DFT results

- first intermediate in the aqueous cleavage of the Ga-O bond of Ga(OH)2(H2O)-OSi(OH)3 (a cluster model of a silicate of Ga) by HF with H3O⁺, 3 further explicit waters, etchant at 1 mol/L, its parts already together, a path on which the metal first binds the new group; at this point: with the bond whole and a new group other than water on the metal: ωB97M-V/SMD//B3LYP-D4 Ga(central)–O(leaving) Wiberg index 0.55, Wiberg index of the Ga–F bond just formed 0.52